Calculated properties

amorphous indium gallium oxide with an atomic In:Ga ratio of 2:1, In atom (bonded to 5 O; 2.93 Å from the defect) at an O vacancy (charge +2; the missing O was bonded to 2 In and 1 Ga; nearest metals Ga at 1.8 Å, In at 2.5 Å, In at 2.6 Å, In at 2.9 Å and In at 3.4 Å) | LAK on r²SCAN geometries (remark: such values missed their lab check, which had only other elements; a learned potential made the glass; includes a lasting rearrangement of the glass) | QCC C_Q for In-115 198 MHz
InGaZnO₄ quenched into the amorphous state at 3 K ps⁻¹, In atom (neighbours O at 2.13, 2.14, 2.15, 2.27 and 2.28 Å; H at 1.90 Å; nearest metal Ga at 3.12 Å; 1.9 Å from the defect) at interstitial H (charge -1; as H on metal; nearest metals In at 1.9 Å, Zn at 1.9 Å, Zn at 2.5 Å, In at 3.2 Å and In at 3.3 Å) | HSE06 on r²SCAN geometries (remark: such values missed their lab check, which had only other elements; a learned potential made the glass; usually not the lowest form at this charge; includes a lasting rearrangement of the glass) | QCC C_Q for In-115 107 MHz | EFG asymmetry parameter η 0.79
a-In–Ga–Zn–O with cation ratio In:Ga:Zn = 2:2:1, In atom (bonded to 5 O at 2.05 to 2.30 Å), defect-free, quenched sample 7 | HSE06 on r²SCAN geometries (remark: such values missed their lab check, which had only other elements; a learned potential made the glass) | QCC C_Q for In-115 -409 MHz
amorphous indium zinc oxide with an atomic In:Zn ratio of 1:1, In atom (bonded to 5 O; to 6 O without the defect; 2.29 Å from the defect) at an O vacancy holding two H (charge +2; as one H on metal and a hydroxyl; the missing O was bonded to 2 In and 1 Zn; nearest metals Zn at 1.9 Å, In at 2.0 Å, In at 2.3 Å, In at 3.2 Å and In at 3.4 Å) | r2SCAN (remark: such values missed their lab check, which had only other elements; a learned potential made the glass; the sign means little, as η is near 1) | QCC C_Q for In-115 -277 MHz | EFG asymmetry parameter η 0.93
a-In–Ga–Zn–O with cation ratio In:Ga:Zn = 5:1:6, In atom (bonded to 6 O at 2.09 to 2.32 Å), defect-free, quenched sample 1 | LAK on r²SCAN geometries (remark: such values missed their lab check, which had only other elements; a learned potential made the glass) | QCC C_Q for In-115 183 MHz
amorphous In-Zn oxide (In:Zn = 2:1), In atom (bonded to 5 O; 2.68 Å from the defect) at an O vacancy holding two H (charge +2; as one H on metal and a hydroxyl; the missing O was bonded to 4 In; nearest metals In at 2.1 Å, In at 2.2 Å, In at 2.7 Å, In at 3.1 Å and In at 3.5 Å) | HSE06 on r²SCAN geometries (remark: such values missed their lab check, which had only other elements; a learned potential made the glass) | QCC C_Q for In-115 261 MHz
a-In–Ga–Zn–O with cation ratio In:Ga:Zn = 4:2:3, In atom (bonded to 5 O; to 6 O without the defect; 2.16 Å from the defect) at an O vacancy holding one H (charge -1; as H on metal; the missing O was bonded to 3 In and 1 Zn; nearest metals In at 1.9 Å, In at 2.2 Å, In at 2.2 Å, In at 2.4 Å and Zn at 2.9 Å) | r2SCAN (remark: such values missed their lab check, which had only other elements; a learned potential made the glass; it may ionize in a larger cell; metals trap two of the electrons, and in HSE06 such forms are almost never as stable as charge +1) | QCC C_Q for In-115 -344 MHz | EFG asymmetry parameter η 0.52
amorphous In-Zn oxide (In:Zn = 1:2), In atom (bonded to 5 O; to 6 O without the defect; 2.52 Å from the defect) at interstitial H (charge +1; as a hydroxyl; nearest metals Zn at 2.5 Å, In at 2.5 Å, In at 2.7 Å, In at 2.7 Å and In at 2.8 Å) | LAK on r²SCAN geometries (remark: such values missed their lab check, which had only other elements; a learned potential made the glass) | QCC C_Q for In-115 144 MHz
a-In–Ga–Zn–O with cation ratio In:Ga:Zn = 2:1:1, In atom (bonded to 6 O at 2.08 to 2.42 Å), defect-free, quenched sample 2 | HSE06 on r²SCAN geometries (remark: such values missed their lab check, which had only other elements; a learned potential made the glass) | QCC C_Q for In-115 300 MHz
a-In–Ga–Zn–O with cation ratio In:Ga:Zn = 4:1:1, In atom (bonded to 5 O; 2.81 Å from the defect) at an O vacancy holding one H (charge +1; as H on metal; the missing O was bonded to 2 In, 1 Ga and 1 Zn; nearest metals Ga at 2.0 Å, Zn at 2.2 Å, In at 2.4 Å, In at 2.6 Å and In at 2.8 Å) | HSE06 on r²SCAN geometries (remark: such values missed their lab check, which had only other elements; a learned potential made the glass) | QCC C_Q for In-115 348 MHz
a-In–Ga–Zn–O with cation ratio In:Ga:Zn = 3:1:1, In atom (bonded to 6 O; 3.39 Å from the defect) at an O vacancy (charge 0; the missing O was bonded to 1 In and 2 Ga; nearest metals Ga at 1.6 Å, In at 1.7 Å, Ga at 2.4 Å, Zn at 2.6 Å and In at 3.4 Å) | HSE06 on r²SCAN geometries (remark: such values missed their lab check, which had only other elements; a learned potential made the glass) | QCC C_Q for In-115 177 MHz
a-In–Ga–Zn–O with cation ratio In:Ga:Zn = 10:1:1, In atom (bonded to 6 O; 2.80 Å from the defect) at an O vacancy holding one H (charge -1; as H on metal; the missing O was bonded to 4 In; nearest metals In at 1.7 Å, In at 1.9 Å, In at 2.2 Å, In at 3.1 Å and In at 3.7 Å) | LAK on r²SCAN geometries (remark: such values missed their lab check, which had only other elements; a learned potential made the glass; it may ionize in a larger cell; metals trap two of the electrons, and in HSE06 such forms are almost never as stable as charge +1) | QCC C_Q for In-115 321 MHz
In₂O₃ (amorphous), In atom (bonded to 4 O; 3.83 Å from the defect) at interstitial H (charge -1; as H on metal; nearest metals In at 1.8 Å, In at 2.0 Å, In at 2.5 Å, In at 3.3 Å and In at 3.7 Å) | HSE06 on r²SCAN geometries (remark: such values missed their lab check, which had only other elements; a learned potential made the glass; usually not the lowest form at this charge) | QCC C_Q for In-115 -293 MHz
amorphous indium gallium oxide with an atomic In:Ga ratio of 3:1, In atom (bonded to 5 O; 3.75 Å from the defect) at an O vacancy holding one H (charge -1; as H on metal; the missing O was bonded to 3 In and 1 Ga; nearest metals In at 2.0 Å, Ga at 2.1 Å, In at 2.5 Å, In at 3.3 Å and In at 3.6 Å) | r2SCAN (remark: such values missed their lab check, which had only other elements; a learned potential made the glass; it may ionize in a larger cell; metals trap two of the electrons, and in HSE06 such forms are almost never as stable as charge +1; includes a lasting rearrangement of the glass) | QCC C_Q for In-115 90 MHz | EFG asymmetry parameter η 0.24
a-In–Ga–Zn–O with cation ratio In:Ga:Zn = 1:1:2, In atom (bonded to 6 O at 2.12 to 2.35 Å), defect-free, quenched sample 6 | r²SCAN with semicore states (remark: such values missed their lab check, which had only other elements; a learned potential made the glass) | QCC C_Q for In-115 -241 MHz
amorphous indium zinc oxide with an atomic In:Zn ratio of 1:3, In atom (with a share of the trapped electrons; neighbours O at 2.17, 2.18, 2.18 and 2.28 Å; nearest metal Zn at 2.86 Å; 1.93 Å from the defect) at an O vacancy (charge 0; the missing O was bonded to 2 In and 2 Zn; nearest metals Zn at 1.6 Å, Zn at 1.8 Å, In at 1.9 Å, In at 2.8 Å and Zn at 2.9 Å) | r2SCAN (remark: such values missed their lab check, which had only other elements; a learned potential made the glass) | QCC C_Q for In-115 -109 MHz | EFG asymmetry parameter η 0.84
amorphous indium gallium oxide with an atomic In:Ga ratio of 1:1, In atom (bonded to 5 O and 1 H; to 6 O without the defect; 1.92 Å from the defect) at an O vacancy holding one H (charge +1; as H on metal; the missing O was bonded to 1 In and 3 Ga; nearest metals Ga at 1.8 Å, In at 2.0 Å, Ga at 2.5 Å, Ga at 2.7 Å and Ga at 3.0 Å) | r2SCAN (remark: such values missed their lab check, which had only other elements; a learned potential made the glass) | QCC C_Q for In-115 -255 MHz | EFG asymmetry parameter η 0.41